SiO2 (amorphous, surface OH: 4.1 nm⁻²), band of the Si-O stretch of OH bonded to Si (mixed with the motion of the slab's own bonds; 4 modes per cell) at the reacting site before the step O-H* + Hf(NEtMe)4 → O-Hf(NEtMe)3* + HNEtMe, cell area 1.5 nm² / rev-vdW-DF2 (remark: one small patch, and a learned potential made the glass) / mean internuclear distance r of the bonds taking part in the stretch: 1.633 Å
slab of Si(001) with an otherwise unterminated 2×1 surface, band of the antisymmetric Si-H stretch of SiH2 bonded to two Si (one mode per cell) at the reacting site before the step SiH2* → Si* + H2(g) (bridging the two atoms of one dimer (Si and Si)), cell area 2.4 nm² / DFT-PBEsol / mean internuclear distance r of the bonds taking part in the stretch: 1.499 Å